Vanadium substituting for Si adjacent to Cl substituting for C in 4H-silicon carbide (4H polytype, charge 0, spin 1, on the quasi-cubic site of C and the quasi-cubic site of Si, about Cs symmetry, nucleus: Si with 4 C at 1.85 to 1.93 Å, 2.7 Å from the atom with the most spin) was studied in PBEsol on HSE06 geometries (remark: the isotropic part lacks core polarization), where its isotropic hyperfine constant a(²⁹Si) equals -20.2 MHz and its anisotropic ²⁹Si hyperfine constant b (A∥ = a + 2b) equals -0.68 MHz.